Calculated properties

crystal  symmetry  system  method  remark  result
Hg1 Te3 Zn2  Cm  Te-site Bi (Bi_Te) (site 1 of 6), 1 in 18  MACE-MPA-0 (machine-learned potential)  -  ΔE_sub 1.27 eV
Cu2ZnGeTe4  I-4  Co substituting for Zn, 1 in 4  DFT (PBEsol)  doubtful: the moment doesn't fit the electron count, so bands are partly filled on this k-mesh  total magnetization of the cell 1.595 μB; max. atomic spin moment m_s 1.171 μB
ScIr2Ga4  R-3m  (0001) surface, 20.7 Å film  TASK  -  electronic DOS in a window of about ±0.2 eV centered on the Fermi energy 0.421 states/eV per atom
Co2 Sc2 Zn1 (100) surface  Immm  7.9 Å film  r²SCAN+rVV10  -  electronic DOS in a window of about ±0.2 eV centered on the Fermi energy 0.776 states/eV per atom
L12 TiPt₃ (311) surface  -  3.5 Å film  MEAM (force field)  -  surface energy 2.47 J/m^2
Al1 Pd2 (100) surface  Pnma  5.4 Å film  HSE06 hybrid DFT  -  electronic DOS in a window of about ±0.2 eV centered on the Fermi energy 0.396 states/eV per atom
V3Mn4Si  R-3m  Sn substituting for Si, 1 in 4  r2SCAN meta-GGA  doubtful  a 4.056 Å; c-axis length 20.04 Å; avg. dopant–NN distance (14 neighbors) 2.703 Å; per-atom volume change ΔV/V_0 2.852 %
Ge1 Li2 S4 Sr1 (100) surface  I4̄2m  16.3 Å film  DFT (PBEsol)  -  surface energy 0.48 J/m^2
As1 Cs2 Te3  P2₁/c  neutral vacant As site (Va_As), 24-atom cell  GW (G0W0@r²SCAN)  doubtful  theoretical largest spacing between adjacent energy levels near the Fermi level 1.095 eV
Rb2NaHgF6  Fm-3m  Cd substituting for Hg, 1 in 4  r²SCAN+SOC  doubtful: the cells may differ in a second way, such as a distortion that only some of them made, so their differences needn't come from the stated change  electronic DOS in a window of about ±0.4 eV centered on the Fermi energy 0.493 states/eV per atom
Zr3HfO8  Pmm2  -  DFT (PBEsol)  -  theoretical largest spacing between adjacent energy levels near the Fermi level 4.088 eV; theoretical HOMO-LUMO gap 4.088 eV
Cd5 Hg1 Se5 Te1  Cm  neutral vacant Se site (Va_Se) (site 5 of 5), 36-atom cell  HSE06 hybrid DFT  -  theoretical largest spacing between adjacent energy levels near the Fermi level 1.573 eV; theoretical HOMO-LUMO gap 1.573 eV
Al2 C3 N3 Ti8  P3m1  -  PBEsol+DMFT  -  largest local d moment surviving at long times in the paramagnet 0.103 μB; largest instantaneous d-shell magnetic moment 1.553 μB
BaLaSi2  P21/m  Hf substituting for Ba, 1 in 8  r²SCAN+SOC  doubtful: it includes the strain energy of another functional's geometry  ΔE_sub 1.64 eV
O1 Ti2 Zn1  P2₁/m  neutral N interstitial (Nᵢ), 32-atom cell  DFT (PBEsol)  doubtful: it relaxed to a cell whose proportions differ from the given one's by over 8%  electronic DOS in a window of about ±0.4 eV centered on the Fermi energy 0.641 states/eV per atom
Cr1 Ir3  Pm3̄m  Ir-site Nb (Nb_Ir), 1 in 24  r2SCAN meta-GGA  -  electronic DOS in a window of about ±0.4 eV centered on the Fermi energy 0.721 states/eV per atom; near-E_F spin polarization 29.04 %; total magnetization of the cell 12.71 μB; max. atomic spin moment m_s 2.503 μB